When the reaction H2* → 2 H* on Si-terminated NiSi2(111) is calculated with r2SCAN+rVV10//rev-vdW-DF2 (remark: the same calculation in rev-vdW-DF2 missed its lab check), the ETS − EIS, with the adsorbed reactant as initial state is 0.79 eV and the apparent activation energy relative to the gas-phase reactant is 0.74 eV.
When the aqueous reaction H3PO4 + H4O6Si2 (SMILES O[Si]1(O)O[Si](O)(O)O1) → Si(OH)2(OSi(OH)3)(OP(O)(OH)2) (1 molar in pure water, molecules treated as undissociated, explicit solvent omitted) is calculated with DLPNO-CCSD(T)/CBS//B3LYP-D4 plus ωB97M-V/SMD solvation (remark: checked against only a few measurements), the ΔrG(25 °C) is -82.4 kJ mol⁻¹.
When the intermediate formed during B–N scission of the SiBN model cluster B(OH)₂-NHSiH₃ by aqueous H₃PO₄ (3 further explicit waters, etchant at 1 mol/L, associative path; at this point: adduct) is calculated with ωB97M-V/SMD//B3LYP-D4, the Wiberg index of the scissile B–N bond to the leaving group is 0.59, the charge of the central B in Knizia's intrinsic atomic orbital scheme is 0.86 e and the IAO charge q(N) of the leaving atom is -0.85 e.
When an adatom of Pt on free-standing monolayer phosphorene is calculated with r2SCAN+rVV10, the stable defect charge q (EF = midgap) is 0.00 e.
We ran LAK with a full core hole on r2SCAN geometries on an O atom (neighbours Ga at 1.81 Å (which has 4 O), Zn at 1.93 Å (5 O), Zn at 2.00 Å (4 O)) in In-Ga-Zn oxide (amorphous, 1:1:2 metal atomic ratio) (undefected host, quenched structure no. 3, broadening width 1 eV, energies corrected to reproduce the experimental peak in ZnO) (remark: not checked against measurements; a learned potential made the glass) and found that its O K-edge XANES peak height (absolute cross section, peak 1 of 2) is 1.16 Mb and its O K-edge absorption cross section at the 2nd of 2 peaks is 0.59 Mb.
When polar Pca2₁ Hf₀.₅Zr₀.₅O₂ containing Sc on 6.25% of cation sites together with compensating O-site vacancies on 1.56% of O sites ((001)-oriented film at +1% epitaxial strain, biaxial, one Hf₁₅Zr₁₅Sc₂O₆₃ special quasirandom structure, uniform switching through the t-phase) is calculated with LDA (remark: the same calculation in r2SCAN+rVV10 missed its lab check; real films switch at far lower fields), the forward-switching intrinsic Ec, from the steepest gradient of the energy–polarization path is 11.3 MV/cm and the backward intrinsic coercive field (maximum-slope estimate from the switching path) is 10.8 MV/cm.
When wurtzite GaN with Y on 25% of the cation sites (stress-free, one quasi-random Ga36Y12N48 cell, single domain) is calculated with r2SCAN (remark: the same calculation in r2SCAN+rVV10 missed its lab check), the d33 piezoelectric coefficient is 10.8 pm/V, the d31 piezoelectric coefficient is -4.8 pm/V, the d15 piezoelectric coefficient is -4.8 pm/V and the d33,f of a substrate-clamped film along the c axis is 6.43 pm/V.
When gaseous CoHCl⁺ (triplet, rearranged, cation of: chlorohydridocobalt) is calculated with ωB97X-D3(BJ), the Hirshfeld charge on Co is 0.66 e, the Hirshfeld charge on H is 0.19 e, the Hirshfeld charge on Cl is 0.14 e, the Hirshfeld spin population on the Co atom is 1.99, the Hirshfeld spin population on the H atom is 0.00 and the Hirshfeld spin population on the Cl atom is 0.01.